First-principles data

| Formula | Symmetry | Case | Functional | Result |
|---|---|---|---|---|
| rhombohedral Ga2SbBr | R-3m, #166 | lattice fixed to that of Ga2SbCl | PBEsol | mean distance to the nearest neighbour 2.826 Å; mean distance from the Br site to its 6 nearest neighbours 3.003 Å |
| orthorhombic ordered Hf0.75Zr0.25O2 | Pmm2, #25 | lattice fixed to that of Hf3TiO8 | PBE | mean distance to the nearest neighbour 2.053 Å; mean distance from the Zr site to its 4 nearest neighbours 2.064 Å |
| rutile SnO2 | P42/mnm, #136 | ε = +2% along [001], all other strain components zero | PBEsol | mean distance to the nearest neighbour 2.073 Å; shortest distance from Sn to its first shell of neighbours 2.073 Å; longest distance from Sn to its first shell of neighbours 2.095 Å |
| orthorhombic Rh5Ti3 | Pbam, #55 | +1.12% shear deformation between [100] and [001] | r2SCAN | mean distance to the nearest neighbour 2.556 Å; shortest distance from Rh to its first shell of neighbours 2.518 Å; longest distance from Rh to its first shell of neighbours 2.995 Å |
| Ta5W5N12 | P321 | +4.5% shear strain between [11-20] and [1-100] | PBEsol | mean distance to the nearest neighbour 2.085 Å; shortest distance from W to its first shell of neighbours 2.062 Å; longest distance from W to its first shell of neighbours 2.260 Å |
| hexagonal VRbBr3 | P63/mmc, #194 | lattice fixed to that of RbVCl3 | PBE | mean distance to the nearest neighbour 2.793 Å; mean distance from the Br site to its 2 nearest neighbours 2.598 Å |
| hexagonal SiO2 | P6322, #182 | +1.5% (11-20) biaxial strain, out-of-plane dimension fixed | PBE | mean distance to the nearest neighbour 1.626 Å; shortest distance from Si to its first shell of neighbours 1.626 Å; longest distance from Si to its first shell of neighbours 1.629 Å |
| monoclinic MgI2O6 | P21, #4 | +2.25% shear deformation between [010] and [001] | PBE | mean distance to the nearest neighbour 1.862 Å; shortest distance from Mg to its first shell of neighbours 2.060 Å; longest distance from Mg to its first shell of neighbours 2.163 Å |
| orthorhombic PtGe | - | +3.6% shear deformation between [001] and [100] | PBE | mean distance to the nearest neighbour 2.508 Å; shortest distance from Pt to its first shell of neighbours 2.478 Å; longest distance from Pt to its first shell of neighbours 3.042 Å |
| hexagonal Co2Si | P63/mmc, #194 | lattice fixed to that of Pd2Si | PBE | mean distance to the nearest neighbour 2.549 Å; mean distance from the Co site to its first shell of neighbours 2.743 Å |
| 2H-SnS2 | P-3m1, #164 | +1.5% shear deformation between [11-20] and [1-100] | PBE+D3(BJ) | mean distance to the nearest neighbour 2.572 Å; shortest distance from S to its first shell of neighbours 2.572 Å; longest distance from S to its first shell of neighbours 2.592 Å |
| Sc2CdSe4 | - | 2D sheet, lattice fixed to that of MgSc2Se4 | PBEsol | mean distance to the nearest neighbour 2.543 Å; height between the outermost atoms 9.972 Å; mean distance from the Cd site to its 6 nearest neighbours 2.784 Å |
| rhombohedral BNbC2 | R3m, #160 | lattice fixed to that of BVC2 | PBE | mean distance to the nearest neighbour 1.701 Å; mean distance from the Nb site to its 4 nearest neighbours 1.999 Å |
| trigonal Mo2FeRbO8 | P-3m1, #164 | ε = +3% along [1-100], all other strain components zero | LDA | mean distance to the nearest neighbour 1.861 Å; shortest distance from O to its first shell of neighbours 1.725 Å; longest distance from O to its first shell of neighbours 1.862 Å |
| tetragonal MoRuN | P4/nmm, #129 | lattice fixed to that of TaMoN | PBEsol | mean distance to the nearest neighbour 2.018 Å; mean distance from the Ru site to its 5 nearest neighbours 2.177 Å |
| rhombohedral ordered In0.5Ga0.5AlSe3 | R3, #146 | ε = +2% along [11-20], all other strain components zero | PBEsol | mean distance to the nearest neighbour 2.560 Å; shortest distance from Se to its first shell of neighbours 2.538 Å; longest distance from Se to its first shell of neighbours 2.852 Å |